compound, method, optical dielectric constant, ionic part of the relative permittivity, index of refraction, Δn, below-gap reflectance, electronic polarizability [Å³ per formula unit]
NASICON-type RbTi2(PO4)3, r²SCAN, 3.63, 11.1, 1.90, 0.044, 0.097, 26.4